DFT results

HSE06+D3 gives GaBrI2 (space group C2/m) (at 1.5 GPa) a d_max from I to its first coordination shell of 2.474 Å and a (V − V0)/V0 of -16.84 %.

vdW-DF3-opt2 predicts that orthorhombic CdZn4SeTe4 (space group Imm2) has a harmonic mean of the directional hole effective masses of 0.170 m_e.

PBEsol predicts that SrPtTeO6 (space group P312) (-4.5% biaxial strain in the (0001) plane) has a lowest q = 0 optical phonon frequency ν_opt (minus sign if imaginary) of 122.3 1/cm, an average high-frequency dielectric constant of 4.254, a long-wavelength refractive index n∞ averaged over polarisation directions of 2.063 and a refractive index difference ne − no of -0.339.

PET-MAD-S 1.6+D3(BJ) (machine-learned potential) gives SrCa2NSb (space group P4/mmm) a volume per atom of 24.1 Å^3/atom.

LDA gives orthorhombic Co4GaAlSn2 (space group Pmmm) a total magnetic moment per atom of 0.32 μ_B/atom.

r2SCAN gives orthorhombic CsCuF5 (space group Immm) a formation enthalpy of -1.90 eV atom⁻¹.

DD-r2SCANH predicts that monoclinic Ra2Ba3SrSe6 (space group Cm) has a calculated VBM–CBM gap of 3.59 eV.

r2SCAN predicts that orthorhombic CsBrF2 (space group Pnnm) (+1.5% biaxial strain in (010), no Poisson relaxation) has an average distance from each atom to its closest neighbor of 2.254 Å, a shortest F–neighbor distance in the first coordination shell of 1.974 Å and a d_max from F to its first coordination shell of 1.974 Å.

GLLB-SC gives half-Heusler NbRhSn a calculated minimum direct energy gap of 1.393 eV.

rVV10 gives rhombohedral Pb3Zn2Se5 (space group R3m) (+2% biaxial strain in (0001), no Poisson relaxation) a lowest q = 0 optical phonon frequency ν_opt (minus sign if imaginary) of 18.62 1/cm.

PBEsol predicts that tetragonal MnGa2O4 (space group I-4) has a formation enthalpy of -1.66 eV atom⁻¹.

PBEsol predicts that trigonal RbAgHfF6 (space group P312) has a lowest q = 0 optical phonon frequency ν_opt (minus sign if imaginary) of 26.59 1/cm, an average high-frequency dielectric constant of 2.109, a long-wavelength refractive index n∞ averaged over polarisation directions of 1.452 and a refractive index difference ne − no of -0.074.